Computed values

r²SCAN+rVV10 predicts that KGaThBr6 (P-31c) has a nearest neighbours (Th–Br) of 2.84 Å, a nearest neighbours (Ga–Br) of 3.07 Å and a nearest neighbours (K–Br) of 3.25 Å.
r²SCAN+U gives ScCrF5 (P21/c, No. 14) a nearest neighbours (Cr–F) of 1.95 Å and a nearest neighbours (Sc–F) of 1.98 Å.